[r²SCAN+D3(BJ)] Bi2Sb4SeTe8 (Cm), sheet, 1 layer: energy of cleavage = 0.31 J/m^2
[DFT (PBEsol)] trigonal Fe3Co2Pt(10-10) slab (P-3m1), 3.5 Å thick: surface energy γ = 2.40 J/m^2
[BEEF-vdW] W3Si5C8 (Pm): density of states N(E) averaged over approximately EF ± 0.4 eV = 0.359 states/eV per atom
[DFT-LDA] orthorhombic MoPt2Si3 (Pmc21): density of states N(E) averaged over approximately EF ± 0.4 eV = 0.219 states/eV per atom
[r2SCAN meta-GGA] monoclinic YScInN3 (P2/m), neutral native N interstitial, 24 atoms per supercell, pure elements as reference: formation enthalpy = 2.12 eV
[MS-PBEl] trigonal In3PSb2 (P-3m1), neutral native In interstitial, 24-atom simulation cell: density of states N(E) averaged over approximately EF ± 0.4 eV = 0.418 states/eV per atom
[HSE06 hybrid DFT] CsRbMgCrH6 (P3m1): isotropic shear modulus μ (Hill approximation) = 11.71 GPa, polycrystalline Young's modulus (Hill) = 29.35 GPa, ΔH_mix relative to Cs2MgCrH6 (P-3m1) and Rb2MgCrH6 (P-3m1) = 2.274 meV/atom, Poisson's ratio (Hill) = 0.253, polycrystalline longitudinal elastic wave velocity vl = 3.469 km/s, polycrystalline transverse sound velocity = 1.995 km/s
[DFT-LDA] orthorhombic ZrNbO4F (P2221), substitutional Cl impurity at the O site (next to 1 Nb), 1 out of 16 (remark: doubtful: it includes the strain energy of another functional's geometry): ΔE_sub = 2.47 eV
[WC] Ba2PbPdO4 (I4/mmm): E_f = -1.85 eV per atom
[MS1] orthorhombic Rb2PdO2(010) slab (Cmc21), 22.3 Å thick (remark: doubtful: it includes the strain energy of another functional's geometry): surface energy γ = 0.58 J/m^2
[DFT (PBEsol)] hexagonal Hf3Ti2Sb3 (P63/mcm), neutral Hf antisite on the Ti site, 32-atom simulation cell: density of states N(E) averaged over approximately EF ± 0.4 eV = 0.830 states/eV per atom
[r2SCAN meta-GGA] Al2SiO5 (Pnnm), Ga substituting for Si, 1 in 4: ΔE_sub = 5.68 eV